compound & symmetry & method & formation energy [eV per atom] \\
\hline
MgHgCd2S4 & #25 & r2SCAN+SOC & -0.9 \\
Pt2SiGe2 & #8 & BEEF-vdW & -0.2 \\